First-principles data

Q: What does r2SCAN+rVV10 give for the (311) surface of LuTaOs2 (space group Fm-3m)?
A: The surface energy γ is 3.17 J m-2.

Task: estimate the r2SCAN+rVV10 result for AlLi3Sb2 (space group Cmce, No. 64).
Answer: average volume per atom 22.4 Å^3/atom

Task: estimate the DFT (r2SCAN) result for Zr16Hf4O37S (space group P1, No. 1).
Answer: bulk modulus K 189 GPa

Task: estimate the DFT (r2SCAN) result for the (0001) surface plane of Pt3ZnO7 (space group R-3, No. 148).
Answer: surface energy γ 0.25 J m-2